r2SCAN meta-GGA predicts that LaZrIn2 (Pmmm) has a mean atomic volume of 26.0 Å3/atom.
r2SCAN meta-GGA gives the 193Ir Mössbauer parameters of Ba2Ir2In3 (C2/m) an Ir IS vs. Ir metal of 0.03 mm/s.